When Hf₂TiSiO₈ [P2/m] (at 9 GPa) is calculated with MS-B86bl, the hole conductivity effective mass (directional harmonic mean) is 1.835 m_e.